First-principles data

We ran r2SCAN+rVV10 on Cmcm NbB(010) on P-3m1 ZrTe2(0001) and found that its work of separation is 2.01 J/m², its shortest distance across is 2.82 Å and its contact potential is -1.22 eV. When Ga (010) in contact with B-terminated ScB2 (11−21) is calculated with r2SCAN+rVV10, the work of separation is 2.33 J/m², the work of adhesion (at most twice the metal's surface energy) is 2.33 J/m², the contact angle is 40 degrees and the spacing is 1.81 Å. When tetragonal YSi2 (101) grown on Sc2O2S (0001) is calculated with r2SCAN+rVV10 (remark: this method failed a lab check: work of separation), the work of separation is 0.85 J/m². When Cu (111) grown on BaSb2O6 (11-20) is calculated with r2SCAN+rVV10 (remark: this method failed a lab check: work of separation), the work of separation is 1.53 J/m². We ran r2SCAN+rVV10 on TaSi2 (10-10) grown on BeTe (110) (remark: this method failed a lab check: work of separation) and found that its work of separation is 1.17 J/m². We ran r2SCAN+rVV10 on MgTe2 (110) grown on trigonal La2O3 (0001) and found that its work of separation is 0.78 J/m², its shortest distance across is 1.94 Å and its interface dipole is 0.76 eV. We ran r2SCAN+rVV10 on CaMoO4 (001) grown on 4H SiC (11-20) and found that its work of separation is 2.26 J/m², its shortest distance across is 1.66 Å and its interface dipole is -0.90 eV. When P41212 SiO2(101) on Pnnm CaBr2(110) is calculated with r2SCAN+rVV10, the work of separation is 1.74 J/m², the shortest distance across is 2.10 Å and the interface dipole is 1.94 eV. We ran r2SCAN+rVV10 on NdMg2 (100) grown on Cu2CdSiTe4 (001) (remark: this method failed a lab check: work of separation) and found that its work of separation is 2.20 J/m². When RbLaSe2 (10-14) grown on ZrS2 (0001) is calculated with r2SCAN+rVV10, the work of separation is 0.34 J/m², the shortest distance across is 3.39 Å and the interface dipole is -0.66 eV. We ran r2SCAN+rVV10 on Nb3Si2 (111) grown on Te (10-10) (remark: this method failed a lab check: work of separation) and found that its work of separation is 2.55 J/m². When RuAl(110) on PtCoO2(01−12) (delafossite structure) is calculated with r2SCAN+rVV10 (remark: this method failed its lab check), the work of separation is 2.92 J/m², the work of adhesion (at most twice the metal's surface energy) is 2.92 J/m² and the contact angle is 85 degrees. We ran r2SCAN+rVV10 on SrNbO3 (100) grown on AgScO2 (0001) (remark: this method failed a lab check: work of separation) and found that its work of separation is 2.05 J/m². We ran r2SCAN+rVV10 on Mo2N (001) grown on Hf3Te2 (001) and found that its work of separation is 0.91 J/m², its shortest distance across is 2.86 Å and its contact potential is -0.24 eV. We ran r2SCAN+rVV10 on W (110) in contact with V-terminated SrVO3 (001) and found that its work of separation is 3.62 J/m², its work of adhesion (at most twice the metal's surface energy) is 3.62 J/m², its contact angle is 94 degrees and its spacing is 1.77 Å. We ran r2SCAN+rVV10 on P4/mbm Mo3B2(100) on R-3m BaNiF6(11-20) (remark: this method failed a lab check: work of separation) and found that its work of separation is 3.49 J/m². When Sn (100) in contact with Mo2B (101) is calculated with r2SCAN+rVV10, the work of separation is 2.95 J/m², the work of adhesion (at most twice the metal's surface energy) is 1.19 J/m², the contact angle is 0 degrees and the spacing is 1.86 Å. When Sn (100) grown on Li2O (111) is calculated with r2SCAN+rVV10 (remark: this method failed a lab check: work of separation), the work of separation is 0.48 J/m². We ran r2SCAN+rVV10 on I-42d CdGeAs2(110) on P63/mmc WS2(0001) and found that its work of separation is 0.25 J/m², its shortest distance across is 3.18 Å and its interface dipole is -0.04 eV. When TaSb2 (20-1) grown on ZrSiO4 (110) is calculated with r2SCAN+rVV10 (remark: this method failed a lab check: work of separation), the work of separation is 0.33 J/m². When P4/mmm PdHg(101) on Cmcm NbB(010) is calculated with r2SCAN+rVV10, the work of separation is 3.43 J/m², the shortest distance across is 2.47 Å and the contact potential is 0.62 eV. When TaO2 (100) grown on CuAl2 (110) is calculated with r2SCAN+rVV10, the work of separation is 1.60 J/m², the shortest distance across is 1.84 Å and the contact potential is 0.65 eV. We ran r2SCAN+rVV10 on Sr (10-10) grown on Cs2O (0001) (remark: this method failed a lab check: work of separation) and found that its work of separation is 0.19 J/m². We ran r2SCAN+rVV10 on P6/mmm LaCu2(0001) on P-3m1 La2O3(01-11) (remark: this method failed a lab check: work of separation) and found that its work of separation is 1.04 J/m². We ran r2SCAN+rVV10 on MnPd (110) grown on GaGeTe (0001) (remark: this method failed a lab check: work of separation) and found that its work of separation is 0.93 J/m². We ran r2SCAN+rVV10 on LaVO4 (010) grown on InSe (0001) (P-6m2) and found that its work of separation is 0.27 J/m², its shortest distance across is 3.06 Å and its interface dipole is 0.15 eV. We ran r2SCAN+rVV10 on Cr(110) on IrSi(011) (MnP structure) and found that its work of separation is 3.92 J/m², its work of adhesion (at most twice the metal's surface energy) is 3.92 J/m², its contact angle is 75 degrees and its spacing is 1.88 Å. We ran r2SCAN+rVV10 on Pd (001) in contact with bixbyite-structured In2O3 (110) (remark: this method failed a lab check: a work of adhesion's change between two substrates) and found that its work of separation is 1.73 J/m², its work of adhesion (at most twice the metal's surface energy) is 1.73 J/m² and its contact angle is 100 degrees. When SrPd2 (111) grown on YbIn (111) is calculated with r2SCAN+rVV10, the work of separation is 2.16 J/m², the shortest distance across is 2.59 Å and the contact potential is 0.49 eV. When YPt2 (111) grown on Ag3Sn (100) is calculated with r2SCAN+rVV10, the work of separation is 2.31 J/m², the shortest distance across is 2.70 Å and the contact potential is 0.42 eV. We ran r2SCAN+rVV10 on Pb (001) in contact with LaOCl (001) (remark: this method failed a lab check: a work of adhesion's change between two substrates) and found that its work of separation is 0.24 J/m², its work of adhesion (at most twice the metal's surface energy) is 0.24 J/m² and its contact angle is 119 degrees. We ran r2SCAN+rVV10 on SrGa2Te4 (010) grown on SnSb2Te4 (0001) and found that its work of separation is 0.30 J/m², its shortest distance across is 3.36 Å and its interface dipole is -0.44 eV.